Computed values

Sn2Sr3GeF18 (R32); PBEsol; energy relative to the composition-weighted average of SrSnF6 and SrGeF6 in their P312 forms 1.843 meV/atom